First-principles data

1. Ba2ZnWO6 [Fm-3m]: optB88-vdW enthalpy of formation -2.7 eV atom⁻¹